Sr2CaMgO4 [Cmmm, no. 65] by LDA (remark: doubtful: it includes the strain energy of another functional's geometry) -> energy of mixing from Ca3MgO4 and Sr3MgO4 in the Cmmm structure 69.26 meV/atom